Computed values

At the rVV10 level, a sheet of CaTlBr3 (P21/m) (1 layer) (remark: doubtful) shows an electron effective mass m* of 1.04 m_e. According to LDA, the hafnium zirconium tin sulfide Hf2ZrSnS8 (C2/m) has an electron effective mass m* of 0.52 m_e. At the PBEsol level, the lithium niobium oxide Li3NbO4 (Pmn2_1) shows an electron effective mass m* of 3.30 m_e. At the HSE06 level, MgS (Cm) shows an electron effective mass m* of 0.26 m_e. At the AK13 level, Y4N2SSe2 (C2/m) (remark: doubtful) shows an electron effective mass m* of 1.35 m_e. At the r2SCAN level, Ag2GeS2Se (Cmc21) shows an electron effective mass m* of 0.14 m_e. According to r2SCAN, Sr2Bi2O2S3 (C2/m) has an electron effective mass m* of 0.42 m_e. According to N12, the vanadium oxide V2O5 (P2_1/c) has an electron effective mass m* of 0.96 m_e.